Simulation summary

revTPSS run on tetragonal Sr2CuAl7 [P-4m2], point defect O(i) finished: binding energy of one added O atom = 4.02 eV, volume that one added O atom takes up = 10.1 Å³, change of the cell's net moment with one O atom added = 0.00 μB
DFT (r2SCAN) run on Pt9Zn2Sb [P4/mmm], interstitial O finished: binding energy of one added O atom = -1.01 eV, volume that one added O atom takes up = 13.5 Å³, change of the cell's net moment with one O atom added = 0.00 μB
DFT (r2SCAN) run on orthorhombic FeAl6 [Cmcm], point defect O(i) (remark: with a doubt in its output) finished: binding energy of one added O atom = 4.18 eV
DFT (PBEsol) run on Mo2AlC MAX phase [P63/mmc], interstitial O finished: binding energy of one added O atom = 3.17 eV, volume that one added O atom takes up = 5.0 Å³, change of the cell's net moment with one O atom added = 0.00 μB